Calculated properties

Calculations on VTa₂ (No. 129) with HSE06 hybrid DFT yield a lowest zone-center optical phonon frequency (negative if imaginary) of 44.28 cm⁻¹. Calculations on Ar (No. 223) (at 3 GPa) with HSE06+D3 yield a theoretical bandgap energy of 10.30 eV. Experimentally, Ar (solid) at ambient pressure has a band gap of 14.15 eV (20 K, from exciton series limit, vacuum ultraviolet reflectance). Calculations on GeSi₄ (No. 119) with DFT-LDA yield a theoretical bandgap energy of 0.39 eV. In the lab, Si0.8Ge0.2 (alloy, amorphous) shows an optical gap of 1.62 eV (film, hydrogenated (a-Si1-xGex:H), glow discharge). Calculations on Sn₂In₂Cd₃MgSr₂ (No. 5) with vdW-DF-cx yield an electronic DOS in a window of about ±0.4 eV centered on the Fermi energy of 0.256 states/eV per atom. Calculations on cristobalite-type PNO (No. 24) with HSE06 hybrid DFT yield a theoretical bandgap energy of 6.80 eV. Calculations on PbCd₂Se₂S₂ (No. 42) with DFT-LDA yield a harmonic average of the effective mass of holes over crystal directions of 0.303 mₑ. With DFT-LDA, we obtain for RhPtMo₂ (No. 25) a volume per atom of 14.4 Å³/atom. Calculations on Au₄Pd₂Sr (No. 139) with r2SCAN+SOC yield a volume per atom of 19.0 Å³/atom. With r2SCAN meta-GGA, we obtain for GaSnAgF₆ (No. 143) a lowest zone-center optical phonon frequency (negative if imaginary) of 72.26 cm⁻¹, an average ε∞ of 2.980, an orientationally averaged refractive index in the long-wavelength limit of 1.726 and an optical anisotropy Δn (ne − no) of -0.089. Calculations on MgCu2SnTe4 (I-42m) with PET-OMAD-S (machine-learned potential) yield a volume per atom of 29.4 Å³/atom. Calculations on Zn₄MgS₄Se (No. 44) with r2SCAN meta-GGA yield a volume per atom of 20.8 Å³/atom. With SCAN, we obtain for WMo₂TaN₄ (No. 38) an electronic DOS in a window of about ±0.4 eV centered on the Fermi energy of 0.410 states/eV per atom. Calculations on ZrYBa₂O₆ (No. 12) (+1.2% biaxial strain in the (001) plane) with DFT (PBEsol) yield a volume per atom of 15.7 Å³/atom. With r2SCAN+rVV10, we obtain for AlZnCu₄Zr₂ (No. 164) (on the lattice of Zr2Ni4ZnAl) an electronic DOS in a window of about ±0.2 eV centered on the Fermi energy of 0.437 states/eV per atom. Calculations on HfYGe (No. 129) with optB88-vdW yield an electronic DOS in a window of about ±0.2 eV centered on the Fermi energy of 0.777 states/eV per atom. Calculations on Ta3N (P-6m2) with rMS-RPBEl yield an electronic DOS in a window of about ±0.2 eV centered on the Fermi energy of 0.725 states/eV per atom and a ⟨vF⟩ of 3.918 10⁵ m/s. With r2SCAN meta-GGA, we obtain for Mo₈Ta (No. 139) (at 1.5 GPa) a volume per atom of 15.8 Å³/atom. Calculations on Co₅Nb (No. 65) with SevenNet-l3i5 (machine-learned potential) yield a volume per atom of 11.8 Å³/atom. With HSE06 hybrid DFT, we obtain for InNi₂IrB (No. 123) a volume per atom of 12.5 Å³/atom. With PBEsol+D3, we obtain for MgBaN₁₂ (No. 22) a formation energy of -0.30 eV per atom. Calculations on TiIn₂CaO₆ (No. 146) with DD-r2SCANH yield a theoretical bandgap energy of 5.19 eV. Calculations on theta-Al₂O₃ (+1% biaxial strain in the (001) plane) with DFT-LDA yield a total energy per atom referenced to zero strain of 2.094 meV atom⁻¹ and a direction-averaged in-plane stress σip (positive for tension) of 3.981 GPa. With DD-RSH-CAM, we obtain for gamma-InSe (R3m) (+1.5% shear strain between [1-100] and [0001]) a theoretical bandgap energy of 1.48 eV. Experiment gives unstrained InSe (γ, R3m) a band gap of 1.25 eV (single crystal, 298 K, PL peak energy, exfoliated multilayer flake about 20 nm thick, photoluminescence). Calculations on Be₂LiNaSb₂ (No. 164) (+2.4% uniaxial strain along [11-20]) with r2SCAN meta-GGA yield a lowest zone-center optical phonon frequency (negative if imaginary) of 37.34 cm⁻¹.